Calculations on Ca₂SnSe₃ in C2/c with r²SCAN yield a modulus of rigidity of 32 GPa and a modulus of elasticity in tension of 79 GPa.